Calculated properties

We ran harmonic transition-state theory on r2SCAN+rVV10//rev-vdW-DF2 on MoOCl₃* → MoCl₃* + O* on Mo(110) (remark: the same calculation in rev-vdW-DF2 missed its lab check on barriers; it probably has a faster way to split; further bonds break past the saddle) and found that its log₁₀ of the forward rate constant kf (s⁻¹) at 200 °C is 6.0, its log₁₀ of the forward rate constant kf (s⁻¹) at 300 °C is 7.2, its log₁₀ of the forward rate constant kf (s⁻¹) at 400 °C is 8.0, its log10 kb (s⁻¹ per site, unit coverages) at 300 °C is 8.7 and its log10 of the probability of reaction per surface impingement from the gas at 300 °C is 0.0.
We ran harmonic transition-state theory on rev-vdW-DF2 on splitting of an adsorbed CO species into atomic C and atomic O, both adsorbed on Ru(101̄5) (remark: this method missed its lab check on barriers) and found that its log₁₀ of the forward rate constant kf (s⁻¹) at 200 °C is 3.5, its log₁₀ of the forward rate constant kf (s⁻¹) at 300 °C is 5.1, its log₁₀ of the forward rate constant kf (s⁻¹) at 400 °C is 6.2, its log10 kb (s⁻¹ per site, unit coverages) at 300 °C is 2.0 and its log10 of the probability of reaction per surface impingement from the gas at 300 °C is 0.0.
We ran harmonic transition-state theory on rev-vdW-DF2 on SiCl(a) + H(a) → HCl(a) + Si(a) on Rh(111) (remark: this method missed its lab check on barriers; only an estimate, as no saddle converged) and found that its 200 °C forward rate constant per site at unit coverages, log10(k/s⁻¹) is -3.6, its 300 °C forward rate constant per site at unit coverages, log10(k/s⁻¹) is -0.6, its 400 °C forward rate constant per site at unit coverages, log10(k/s⁻¹) is 1.6 and its log10 kb (s⁻¹ per site, unit coverages) at 300 °C is 11.8.